Computed values

[DFT-HSE06] Rb4OSe (P4/mmm): theoretical band gap = 2.13 eV
[AM05] hafnium monoboride (Cmcm, #63): theoretical band gap = 0.00 eV; vs experiment: HfB (cubic, Fm-3m): band gap = 0 eV (a metal, no gap)
[DFT-r2SCAN] TiAuIn (F-43m, #216), (001) biaxial strain, ε = +2%: theoretical band gap = 0.44 eV
[DFT (LDA)] In2AlP3 (P-3m1, #164), -3% biaxial strain in (0001), no Poisson relaxation: theoretical band gap = 0.00 eV
[DFT-HSE06] Cs2SCl6 (Fm-3m, #225): theoretical band gap = 3.06 eV
[DFT-HSE06] ordered Cs2.5Rb0.5AuBr2 (C2, #5): theoretical band gap = 3.77 eV
[DFT-r2SCAN] ordered Ga0.4Al0.6As (I-4m2, #119): theoretical band gap = 1.74 eV
[HISS] ordered Ba0.5Sr0.5PbO3 (Imm2, #44): theoretical band gap = 1.33 eV